Computed values

Within DFT (r2SCAN), Ba4Bi3ScO12 in Im-3m is found to have a quadrupole coupling size (Bi) of 136 MHz, a highest NQR line (Bi) of 22.6 MHz and a field gradient Vzz (Sc) of 0.00 ×10²¹ V/m².